First-principles data

Within ωB97M-V//ωB97X-D3(BJ), the gas-phase reaction BF3(OH2)⁻ (weakly bound complex) → BF3⁻ + H2O (remark: not checked against measurements) is found to have a dissociation energy at 0 K of 0.97 eV.
the gas-phase dissociation N2F4⁻ (in loosely held pieces) → NF2⁻ + NF2 (parent molecule: tetrafluorohydrazine) was studied in ωB97M-V//ωB97X-D3(BJ) (remark: not checked against measurements), where its dissociation energy at 0 K equals 1.77 eV.
Within ωB97M-V//ωB97X-D3(BJ), formation of the Cl⁺ fragment ion from gaseous MoCl(CO)2⁺ by neutral loss of Mo(CO)2 (remark: not checked against measurements; a ground state's spin is unsure) is found to have a dissociation energy at 0 K of 9.65 eV.
the gas-phase dissociation MoCl2(PMe3)2⁺ → MoCl(PMe3)2 + Cl⁺ was studied in ωB97M-V//ωB97X-D3(BJ) (remark: not checked against measurements; a ground state's spin is unsure), where its dissociation energy at 0 K equals 11.65 eV.